PBE0-D3(BJ)/SMD//B3LYP-D4 with no outer waters gives the aqueous conversion of [Ni(C2H8N2)2(H2O)2]²⁺ (octahedral, triplet, ligand bound by 4 amine N) to [Ni(C2H8N2)2]²⁺ (square planar, singlet, ligand bound by 4 amine N) (balanced by liquid water; ligand, in any protonation state: ethylenediamine) (remark: not checked against measurements) a standard Gibbs energy change at 25 °C of 31.1 kJ/mol.
PBE0-D3(BJ)/SMD//B3LYP-D4 with no outer waters predicts that the aqueous conversion of [WO(C6H6O7)(OH)2] (distorted octahedral, singlet, ligand bound by 1 alcohol O and 2 carboxyl O, protonated at carboxyl O ×2) to [WO(C6H6O7)(OH)2(H2O)] (octahedral, singlet, ligand bound by 1 alcohol O and 1 carboxyl O, protonated at carboxyl O ×2) (balanced by liquid water; ligand, in any protonation state: citrate) (remark: not checked against measurements) has a standard Gibbs energy change at 25 °C of 23.0 kJ/mol.
ωB97M-V/SMD//B3LYP-D4 with no outer waters gives the aqueous conversion of [Ta(C3H2O4)(C3H3O4)(OH)2(H2O)] (distorted octahedral, singlet, ligand bound by 3 carboxyl O, protonated at carboxyl O) to [Ta(C3H2O4)2(OH)(H2O)] (octahedral, singlet, ligand bound by 4 carboxyl O) (balanced by liquid water; ligand, in any protonation state: malonate) (remark: not checked against measurements) a standard Gibbs energy change at 25 °C of 2.0 kJ/mol.
ωB97M-V/SMD//B3LYP-D4 with no outer waters gives the aqueous conversion of [Ce(HO2)(H2O)6]²⁺ (distorted square antiprismatic, doublet, ligand bound by 1 O and 1 OH, protonated at coordinated O) to [Ce(HO2)(H2O)5]²⁺ (capped trigonal prismatic, doublet, ligand bound by 1 O and 1 OH, protonated at coordinated O) (balanced by liquid water; ligand, in any protonation state: peroxide) (remark: not checked against measurements) a standard Gibbs energy change at 25 °C of 9.1 kJ/mol.
r2SCAN-D4/SMD//B3LYP-D4 with no outer waters predicts that the aqueous conversion of [VO2(H2PO4)(OH)]⁻ (tetrahedral, singlet, ligand bound by 1 phosphoryl O, protonated at phosphoryl O ×2) to [VO2(HPO4)(H2O)]⁻ (trigonal bipyramidal, singlet, ligand bound by 2 phosphoryl O, protonated at phosphoryl O) (balanced by liquid water; ligand, in any protonation state: phosphate) (remark: not checked against measurements) has a standard Gibbs energy change at 25 °C of 12.3 kJ/mol.
PBE0-D3(BJ)/SMD//B3LYP-D4 with no outer waters gives the aqueous conversion of [Ta(C2H4O2)(OH)3(H2O)] (distorted octahedral, singlet, ligand bound by 2 alcohol O) to [Ta(C2H5O2)(OH)4(H2O)] (octahedral, singlet, ligand bound by 1 alcohol O, protonated at alcohol O) (balanced by liquid water; ligand, in any protonation state: ethylene glycol) (remark: not checked against measurements) a standard Gibbs energy change at 25 °C of 15.6 kJ/mol.
LC-ωPBE-D3(BJ)/SMD//B3LYP-D4 with no outer waters gives the aqueous conversion of [Cd(NH2OH)(H2O)5]²⁺ (octahedral, singlet, ligand bound by 1 amine N, protonated at O on N) to [Cd(NH2OH)(H2O)6]²⁺ (pentagonal bipyramidal, singlet, ligand bound by 1 amine N, protonated at O on N) (balanced by liquid water; ligand, in any protonation state: hydroxylamine) (remark: not checked against measurements) a standard Gibbs energy change at 25 °C of 17.7 kJ/mol.
LC-ωPBE-D3(BJ)/SMD//B3LYP-D4 with no outer waters predicts that the aqueous conversion of [Zr(O2)2(H2O)4] (distorted dodecahedral, singlet, ligand bound by 4 O) to [Zr(HO2)(O2)(OH)(H2O)3] (dodecahedral, singlet, ligand bound by 3 O and 1 OH, protonated at coordinated O) (balanced by liquid water; ligand, in any protonation state: peroxide) (remark: not checked against measurements) has a standard Gibbs energy change at 25 °C of 1.3 kJ/mol.
LC-ωPBE-D3(BJ)/SMD//B3LYP-D4 with no outer waters predicts that the aqueous conversion of [La(OH)(H2O)7]²⁺ (dodecahedral, singlet) to [La(OH)(H2O)6]²⁺ (pentagonal bipyramidal, singlet) (balanced with H2O(l)) (remark: not checked against measurements) has a standard Gibbs energy change at 25 °C of -0.9 kJ/mol.
ωB97M-V/SMD//B3LYP-D4 with 12 explicit outer waters and a learned potential's vibrations gives the aqueous conversion of [ScCl2(H2O)5]⁺ (pentagonal bipyramidal, singlet) to [ScCl2(H2O)4]⁺ (octahedral, singlet) (balanced with H2O(l)) (remark: not checked against measurements; unsure by about 10 kJ/mol) a standard Gibbs energy change at 25 °C of 2.0 kJ/mol.
PBE0-D3(BJ)/SMD//B3LYP-D4 with no outer waters predicts that the aqueous conversion of [V(H2O)6]³⁺ (octahedral, triplet) to [V(H2O)7]³⁺ (capped octahedral, triplet) (balanced with H2O(l)) (remark: not checked against measurements) has a standard Gibbs energy change at 25 °C of 37.1 kJ/mol.
LC-ωPBE-D3(BJ)/SMD//B3LYP-D4 with no outer waters gives the aqueous conversion of [Cu(NH3)2(OH)(H2O)2]⁺ (square pyramidal, doublet) to [Cu(NH3)2(OH)(H2O)]⁺ (square planar, doublet) (balanced with H2O(l)) (remark: not checked against measurements) a standard Gibbs energy change at 25 °C of -5.5 kJ/mol.